Computed values

Task: estimate the DFT (r2SCAN) result for a nanosheet of Nb3Se2.
Answer: a-axis length 3.408 Å and height difference Δz between the highest and lowest atoms 5.562 Å

Task: estimate the DFT (r2SCAN) result for a Zn-for-Al substitution (next to 2 As and 2 Sb) in Al4PAsSb2 (Amm2) (1 in 24).
Answer: a-axis length 4.146 Å, length of lattice vector b 8.236 Å, unit-cell edge length c 11.85 Å, average distance from the dopant site to its 4 nearest neighbors 2.531 Å and atomic volume change ΔΩ/Ω0 -0.233 %

Task: estimate the DFT (r2SCAN) result for a Sn-for-Zr substitution in K2NiF4-type ZrBa2O4 (1 in 5).
Answer: a-axis length 4.185 Å, unit-cell edge length c 13.46 Å, average distance from the dopant site to its 6 nearest neighbors 2.084 Å and atomic volume change ΔΩ/Ω0 -0.667 %

Task: estimate the DFT (r2SCAN) result for a Ge-for-In substitution (next to 4 Sb) in AlInPSb (R3m) (1 in 8).
Answer: a-axis length 4.196 Å, unit-cell edge length c 42.33 Å, average distance from the dopant site to its 4 nearest neighbors 2.671 Å and atomic volume change ΔΩ/Ω0 -1.696 %

Task: estimate the r2SCAN+rVV10 result for TaW2SnS8 (P3m1).
Answer: a-axis length 3.307 Å and unit-cell edge length c 24.69 Å

Q: What does DFT (r2SCAN) give for Cu7Au6 (R-3m)?
A: The a-axis length is 4.951 Å and the unit-cell edge length c is 26.29 Å.

Q: What does DFT-PBEsol give for Ga3MnLa3Ge2 (P-62m) (remark: not the ground state)?
A: The a-axis length is 7.189 Å, the unit-cell edge length c is 4.330 Å, the density is 7.078 g/cm³, the average nearest-neighbor distance is 2.813 Å and the shortest interatomic contact is 2.710 Å.

Q: What does DFT-PBEsol give for Rh2Cr (I4_1/amd)?
A: The a-axis length is 3.714 Å, the unit-cell edge length c is 22.56 Å, the density is 11.01 g/cm³, the average nearest-neighbor distance is 2.614 Å and the shortest interatomic contact is 2.614 Å.

Q: What does DFT (r2SCAN) give for Co substituting for Ga in wurtzite GaP (P63mc) (1 in 18)?
A: The a-axis length is 3.826 Å, the unit-cell edge length c is 6.328 Å, the average distance from the dopant site to its 4 nearest neighbors is 2.259 Å and the atomic volume change ΔΩ/Ω0 is -0.973 %.

Q: What does DFT (r2SCAN) give for Y4AsSe3 (Pm-3m)?
A: The a-axis length is 5.772 Å.

Q: What does DFT-PBEsol give for Cr3GeC (Cmcm)?
A: The a-axis length is 2.841 Å, the length of lattice vector b is 10.12 Å and the unit-cell edge length c is 7.565 Å.

Q: What does DFT (r2SCAN) give for In4Au3 (I-43d)?
A: The a-axis length is 8.467 Å.